DFT results

| formula | space group | case | functional | energy difference ΔE with respect to the unstrained lattice [meV per atom] | uniaxial normal stress (compression negative) [GPa] |
|---|---|---|---|---|---|
| chalcopyrite copper aluminum sulfide | - | uniaxially strained by +1% along [001] | PET-OMat-S+D3(BJ) (machine-learned potential) | 0.316 | 0.578 |
| TaRu2Al | P4/mmm | +1.5% uniaxial strain along [100] | PET-OMAD-S (machine-learned potential) | 3.046 | 4.531 |